First-principles data

Cu2SnS3 (Cmc21) | HSE06 with spin–orbit coupling | carrier concentration n = p in the undoped material at 600 K 2.3e+16 cm^-3 | carrier concentration n = p in the undoped material at 900 K 5.2e+17 cm^-3
cubic TiCaO<sub>3</sub>, mobile electrons | r²SCAN with spin–orbit coupling | Seebeck coefficient at 600 K and a carrier concentration of 1e+18 cm⁻³ -695 μV K⁻¹ | Seebeck coefficient at 600 K and a carrier concentration of 1e+19 cm⁻³ -497 μV K⁻¹ | Seebeck coefficient at 600 K and a carrier concentration of 1e+20 cm⁻³ -303 μV K⁻¹ | Seebeck coefficient at 600 K and a carrier concentration of 1e+21 cm⁻³ -131 μV K⁻¹
CaIr2P2 (P3221), holes | HSE06 with spin–orbit coupling | Seebeck coefficient at 900 K and a carrier concentration of 1e+18 cm⁻³ -55 μV K⁻¹ | Seebeck coefficient at 900 K and a carrier concentration of 1e+19 cm⁻³ 81 μV K⁻¹ | Seebeck coefficient at 900 K and a carrier concentration of 1e+20 cm⁻³ 326 μV K⁻¹ | Seebeck coefficient at 900 K and a carrier concentration of 1e+21 cm⁻³ 161 μV K⁻¹
α-Hf | r²SCAN | thermal pressure slope ∂P<sub>th</sub>/∂T along a at 300 K 2.0 MPa/K | ∂P<sub>b</sub>/∂T at constant strain at 300 K 2.0 MPa/K | temperature derivative of thermal pressure in the c direction at 300 K 2.3 MPa/K